With DFT-r2SCAN, we obtain for a (010)-oriented Ga1 Ge1 Ir1 Mg1 Rh2 surface (Pnma, orthorhombic) a surface energy of 1.3 J/m2.
Calculations on a (001)-oriented As2 K1 Mg1 Mn1 surface (I-4m2, tetragonal) with DFT-r2SCAN yield a surface energy of 0.3 J/m2.
With DFT-r2SCAN, we obtain for a (100)-oriented Be1 Cs2 O8 Ti3 surface (P2<sub>1</sub>, monoclinic) a surface energy of 0.4 J/m2.
With DFT-r2SCAN, we obtain for a (11-28)-oriented C2 Mo1 Zr1 surface (P6<sub>3</sub>/mmc, hexagonal) a surface energy of 2.8 J/m2.
Calculations on the (201) surface of K3BiS3 (P213) with DFT-r2SCAN yield a surface energy of 0.3 J/m2.
With DFT-r2SCAN, we obtain for a (0001)-oriented B2 C1 La1 surface (R-3m, rhombohedral) a surface energy of 1.5 J/m2.
With DFT-r2SCAN, we obtain for a (201)-oriented Ge2 Ho2 In1 surface (P4/mbm, tetragonal) a surface energy of 0.9 J/m2.
With DFT-r2SCAN, we obtain for a (21-30)-oriented Ho1 Os1 Re3 Sc1 surface (P6<sub>3</sub>mc, hexagonal) a surface energy of 2.5 J/m2.